{"compound": "Ti4PN2S", "space_group": "P-6m2", "method": "DFT (LDA)", "heat of formation [eV atom⁻¹]": -1.90}